Simulation summary

Calculations on NiO in #225 with r2SCAN+U+rVV10 yield a mass density of 6.84 g/cm3 and a signed distance to the hull of all other phases (positive above) of -157 meV per atom. When it is measured, the density is 6.67 g/cm³ (cubic, 298 K). With r2SCAN+U+rVV10, we obtain for WCl$_{3}$ in #12 a mass density of 5.00 g/cm3. With GGA-PBE, we obtain for Fe$_{3}$P in #62 a mass density of 7.22 g/cm3, a signed distance to the hull of all other phases (positive above) of 77 meV per atom, an E$_{coh}$ per atom of 4.84 eV/atom and a Fermi-level density of states of 1.01 per eV per atom. Experiment gives Fe3P (I-4) a density of 7.21 g/cm³ (X-ray). Calculations on Ba$_{2}$CuAlS$_{4}$ in #70 with GGA-PBE yield a mass density of 4.11 g/cm3, a signed distance to the hull of all other phases (positive above) of 42 meV per atom and an E$_{coh}$ per atom of 4.33 eV/atom. With r2SCAN+rVV10, we obtain for TeS$_{2}$ in #5 a mass density of 3.94 g/cm3, a signed distance to the hull of all other phases (positive above) of 53 meV per atom and an E$_{coh}$ per atom of 2.83 eV/atom. With GGA-PBE, we obtain for LuOBr in #166 a mass density of 6.71 g/cm3, a signed distance to the hull of all other phases (positive above) of -57 meV per atom and an E$_{coh}$ per atom of 5.74 eV/atom. Calculations on CuS in #194 with GGA-PBE yield a mass density of 5.31 g/cm3, a signed distance to the hull of all other phases (positive above) of 164 meV per atom, an E$_{coh}$ per atom of 3.33 eV/atom and a Fermi-level density of states of 0.80 per eV per atom. In the lab, CuS (hexagonal, P63/mmc) shows a density of 4.76 g/cm³ (298 K). With r²SCAN, we obtain for (H3O)H2SO4(HSO4)·H2O in P1 a mass density of 1.83 g/cm3, a signed distance to the hull of all other phases (positive above) of 27 meV per atom and an E$_{coh}$ per atom of 3.80 eV/atom.